Calculations on a freestanding (101) thin film (t = 1.19 nm) of MoSi2 in I4/mmm, tetragonal (atomic layers: 12, termination: Si on Mo (both surfaces), as-cut outer layer spacing: 0.99 Å, adsorbate: N (ordered, top surface), coverage: 7.4 atoms/nm²) with RPBE on rescaled r²SCAN geometries (remark: not checked against measurements; partly reconstructed from the ideal cut) yield an adsorption energy per N atom relative to ½ N2 (negative = bound, no ZPE) of -0.08 eV.